hexagonal Mn₃Sn
functional: r2SCAN meta-GGA
lowest optical phonon frequency at Γ (imaginary shown as negative): 100.9 cm⁻¹

Cu₂HgBrCl₂I (P1), +1.6% biaxial strain parallel to (001), zero out-of-plane strain
functional: r2SCAN meta-GGA
lowest optical phonon frequency at Γ (imaginary shown as negative): 28.10 cm⁻¹

ordered Ge₀.₅Si₀.₅O₂ (Cmmm)
functional: DFT (PBEsol)
lowest optical phonon frequency at Γ (imaginary shown as negative): 178.8 cm⁻¹
average lattice thermal conductivity at 300 K: 47.42 W/(m·K)
average lattice thermal conductivity of the isotopically pure crystal at 300 K: 49.62 W/(m·K)

V₄CN (P3̄m1)
functional: HSE06 hybrid DFT
lowest optical phonon frequency at Γ (imaginary shown as negative): 96.91 cm⁻¹

3R-gallium(II) selenide
functional: HSE06+D3
lowest optical phonon frequency at Γ (imaginary shown as negative): 58.95 cm⁻¹

Ga₃AlAsN₃ (Pm)
functional: DFT (PBEsol)
lowest optical phonon frequency at Γ (imaginary shown as negative): 71.41 cm⁻¹

YSAt (P2₁/m)
functional: PET-MAD-S 1.6 (machine-learned potential)
lowest optical phonon frequency at Γ (imaginary shown as negative): 38.38 cm⁻¹

Be2Hg2STe3 (Pmm2)
functional: HISS
lowest optical phonon frequency at Γ (imaginary shown as negative): 15.53 cm⁻¹